Calculated properties

Calculations on Th₂O₂NF (R3m) with the Bethe-Salpeter equation (on r2SCAN's bands) yield an Eb^BSE (lowest singlet exciton) of 0.687 eV, a splitting between the lowest singlet and the lowest bright exciton of 324 meV and an energy of the lowest singlet exciton relative to the lowest triplet of 91.5 meV.
With the Bethe-Salpeter equation (on r2SCAN's bands), we obtain for SO₂ (Aea2) an Eb^BSE (lowest singlet exciton) of 3.408 eV, a splitting between the lowest singlet and the lowest bright exciton of 0.000 meV, an E(first non-dark singlet) − E(S1) of 0.000 meV and an energy of the lowest singlet exciton relative to the lowest triplet of 1164.5 meV.
Calculations on Cs₂Be₂O₃ (P2₁/c) (gap: G0W0) with the Bethe-Salpeter equation (on r2SCAN's bands) yield an Eb^BSE (lowest singlet exciton) of 0.888 eV, a splitting between the lowest singlet and the lowest bright exciton of 76 meV, an E(first non-dark singlet) − E(S1) of 17 meV, a total oscillator strength density of the lowest-lying bright exciton of 0.48 per nm³, a lowest bright exciton oscillator strength for optimally polarised light of 1.5 per nm³ and an energy of the lowest singlet exciton relative to the lowest triplet of 121.2 meV.
With the Bethe-Salpeter equation (on r2SCAN's bands), we obtain for NaGaOSe (P63/m) an Eb^BSE (lowest singlet exciton) of 0.581 eV, a splitting between the lowest singlet and the lowest bright exciton of 0.000 meV, an E(first non-dark singlet) − E(S1) of 0.000 meV, a total oscillator strength density of the lowest-lying bright exciton of 2.96 per nm³, a lowest bright exciton oscillator strength for optimally polarised light of 8.9 per nm³ and an energy of the lowest singlet exciton relative to the lowest triplet of 111.1 meV.
With the Bethe-Salpeter equation (on r2SCAN's bands), we obtain for RbNaSe (P4/nmm) an Eb^BSE (lowest singlet exciton) of 0.329 eV, a splitting between the lowest singlet and the lowest bright exciton of 0.000 meV, a total oscillator strength density of the lowest-lying bright exciton of 1.22 per nm³ and a lowest bright exciton oscillator strength for optimally polarised light of 1.8 per nm³.
Calculations on Li₂BaGeS₄ (I4̄2m) with the Bethe-Salpeter equation (on r2SCAN's bands) yield an Eb^BSE (lowest singlet exciton) of 0.256 eV.
With the Bethe-Salpeter equation (on r2SCAN's bands), we obtain for CeGeO₄ (I4₁/amd) an Eb^BSE (lowest singlet exciton) of 0.782 eV, a splitting between the lowest singlet and the lowest bright exciton of 0.000 meV, a total oscillator strength density of the lowest-lying bright exciton of 1.15 per nm³, a lowest bright exciton oscillator strength for optimally polarised light of 1.7 per nm³ and an energy of the lowest singlet exciton relative to the lowest triplet of 49.2 meV.
With the Bethe-Salpeter equation (on r2SCAN's bands), we obtain for Li₂CaGeO₄ (I4̄2m) (gap: G0W0) an Eb^BSE (lowest singlet exciton) of 0.669 eV, a splitting between the lowest singlet and the lowest bright exciton of 0.000 meV, an E(first non-dark singlet) − E(S1) of 0.000 meV, a total oscillator strength density of the lowest-lying bright exciton of 3.28 per nm³, a lowest bright exciton oscillator strength for optimally polarised light of 9.8 per nm³ and an energy of the lowest singlet exciton relative to the lowest triplet of 354.6 meV.
Calculations on Li₃HSe (P6₃/mmc) with the Bethe-Salpeter equation (on r2SCAN's bands) yield an Eb^BSE (lowest singlet exciton) of 0.232 eV, a splitting between the lowest singlet and the lowest bright exciton of 0.000 meV, an E(first non-dark singlet) − E(S1) of 0.000 meV, a total oscillator strength density of the lowest-lying bright exciton of 0.66 per nm³ and a lowest bright exciton oscillator strength for optimally polarised light of 2.0 per nm³.
Calculations on Na₉H₄F₅ (P2/m) with the Bethe-Salpeter equation (on r2SCAN's bands) yield an Eb^BSE (lowest singlet exciton) of 1.255 eV, a splitting between the lowest singlet and the lowest bright exciton of 187 meV, an E(first non-dark singlet) − E(S1) of 187 meV, a total oscillator strength density of the lowest-lying bright exciton of 5.67 per nm³, a lowest bright exciton oscillator strength for optimally polarised light of 17.0 per nm³ and an energy of the lowest singlet exciton relative to the lowest triplet of 488.7 meV.
With the Bethe-Salpeter equation (on r2SCAN's bands), we obtain for SnTa₂O₆ (C2/c) an Eb^BSE (lowest singlet exciton) of 0.301 eV, an E(first non-dark singlet) − E(S1) of 145 meV and an energy of the lowest singlet exciton relative to the lowest triplet of 12.8 meV.
Calculations on Ba3O2(CN2) (P-3m1) with the Bethe-Salpeter equation (on r2SCAN's bands) yield an Eb^BSE (lowest singlet exciton) of 0.502 eV and an energy of the lowest singlet exciton relative to the lowest triplet of 42.8 meV.
With the Bethe-Salpeter equation (on r2SCAN's bands), we obtain for BaSnF₄ (P4/nmm) an Eb^BSE (lowest singlet exciton) of 0.938 eV, a splitting between the lowest singlet and the lowest bright exciton of 0.000 meV, a total oscillator strength density of the lowest-lying bright exciton of 6.46 per nm³, a lowest bright exciton oscillator strength for optimally polarised light of 9.7 per nm³ and an energy of the lowest singlet exciton relative to the lowest triplet of 594.7 meV.
Calculations on BaCaNH (R3m) (gap: G0W0) with the Bethe-Salpeter equation (on r2SCAN's bands) yield an Eb^BSE (lowest singlet exciton) of 0.520 eV, a splitting between the lowest singlet and the lowest bright exciton of 5 meV, a total oscillator strength density of the lowest-lying bright exciton of 0.46 per nm³, a lowest bright exciton oscillator strength for optimally polarised light of 0.7 per nm³ and an energy of the lowest singlet exciton relative to the lowest triplet of 99.0 meV.
Calculations on double perovskite Ba₂ScNbO₆ (Fm3̄m) with the Bethe-Salpeter equation (on r2SCAN's bands) yield an Eb^BSE (lowest singlet exciton) of 0.599 eV, a splitting between the lowest singlet and the lowest bright exciton of 423 meV, an E(first non-dark singlet) − E(S1) of 423 meV, a total oscillator strength density of the lowest-lying bright exciton of 2.40 per nm³, a lowest bright exciton oscillator strength for optimally polarised light of 2.4 per nm³ and an energy of the lowest singlet exciton relative to the lowest triplet of 116.3 meV.
Calculations on Cs₂CeCl₆ (Fm3̄m) with the Bethe-Salpeter equation (on r2SCAN's bands) yield an Eb^BSE (lowest singlet exciton) of 1.904 eV, a splitting between the lowest singlet and the lowest bright exciton of 297 meV, a total oscillator strength density of the lowest-lying bright exciton of 0.20 per nm³ and an energy of the lowest singlet exciton relative to the lowest triplet of 38.0 meV.